PET-OMat-S (machine-learned potential) run on rhombohedral In4AlP3Sb2 (R3m, No. 160) finished: softest optical mode frequency at q = 0 (negative if unstable) = 26.95 cm-1
r²SCAN run on OsAl2 (I4/mmm), -1.6% biaxial strain in the (001) plane finished: softest optical mode frequency at q = 0 (negative if unstable) = 264.3 cm-1
DFT-LDA run on orthorhombic ZnHgSTe (Pmm2, No. 25) finished: softest optical mode frequency at q = 0 (negative if unstable) = 30.60 cm-1
PET-OMat-S (machine-learned potential) run on cuprite copper(I) oxide, (001) in-plane biaxial strain of +1.5% finished: softest optical mode frequency at q = 0 (negative if unstable) = 40.40 cm-1
GGA-PBEsol run on delta′-NbN (P63/mmc) finished: softest optical mode frequency at q = 0 (negative if unstable) = 179.7 cm-1
SevenNet-0 (machine-learned potential) run on trigonal PtNi2Si6 (P-3m1, No. 164) finished: softest optical mode frequency at q = 0 (negative if unstable) = 30.42 cm-1
MACE-MPA-0 (machine-learned potential) run on monoclinic Zn2InAl3O8 (Cm, No. 8) finished: softest optical mode frequency at q = 0 (negative if unstable) = 96.92 cm-1
MACE-MPA-0 (machine-learned potential) run on BaCaFeNbO6 (F-43m) finished: softest optical mode frequency at q = 0 (negative if unstable) = -172.5 cm-1
SevenNet-l3i5+D3(BJ) (machine-learned potential) run on tetragonal SrCaZr2O6 (P4/mmm, No. 123) finished: softest optical mode frequency at q = 0 (negative if unstable) = -200.7 cm-1
SevenNet-l3i5 (machine-learned potential) run on cubic Pb2SnTiO6 (Fm-3m, No. 225) finished: softest optical mode frequency at q = 0 (negative if unstable) = -108.2 cm-1
PET-OMat-S (machine-learned potential) run on hexagonal ZrSiC2 (P63mc, No. 186) finished: softest optical mode frequency at q = 0 (negative if unstable) = 52.92 cm-1
GGA-PBE run on rhombohedral ordered Ga0.5Al1.5S3 (R3, No. 146), +1.6% biaxial (0001) strain at constant perpendicular cell length finished: softest optical mode frequency at q = 0 (negative if unstable) = 103.1 cm-1, relative permittivity εr (electronic contribution, averaged over directions) = 8.163, directionally averaged long-wavelength refractive index = 2.857
PET-OMat-S (machine-learned potential) run on trigonal ordered CuS0.625Se0.375 (P3m1, No. 156) finished: softest optical mode frequency at q = 0 (negative if unstable) = 19.76 cm-1
SevenNet-l3i5 (machine-learned potential) run on rhombohedral Hf2Sn3O10 (R-3m, No. 166) finished: softest optical mode frequency at q = 0 (negative if unstable) = 69.84 cm-1
SevenNet-l3i5 (machine-learned potential) run on monoclinic MgCd3ZnTe5 (Cm, No. 8) finished: softest optical mode frequency at q = 0 (negative if unstable) = 30.12 cm-1
MACE-MPA-0 (machine-learned potential) run on Pb3Ge3Si4 (Imm2) (remark: doubtful: it relaxed to a cell whose proportions differ from the given one's by over 8%) finished: softest optical mode frequency at q = 0 (negative if unstable) = 11.25 cm-1